First-principles data

1. trigonal Na6OPo2 (P-3m1, no. 164): rev-vdW-DF2 effective mass of electrons 0.11 m_0
2. MgIn3O (Pm-3m): hybrid DFT (HSE06) formation enthalpy -0.14 eV atom⁻¹